1. amorphous InGaZnO4 of low density (5.53 g/cm³), O atom (bonded to 2 In, 1 Ga and 1 Zn; to 1 In, 1 Ga and 1 Zn without the defect; 3.32 Å from the defect) at an O vacancy holding one H (charge -1; as H on metal; the missing O was bonded to 2 In and 1 Ga; nearest metals In at 1.4 Å, In at 2.1 Å, Ga at 2.7 Å, Ga at 3.2 Å and Zn at 3.2 Å): DFT-r2SCAN (remark: such values missed their lab check; a learned potential made the glass; it may ionize in a larger cell; metals trap two of the electrons, and in HSE06 such forms are almost never as stable as charge +1) electric quadrupole coupling constant C_Q of the O-17 nucleus 4.91 MHz, EFG asymmetry parameter η 0.38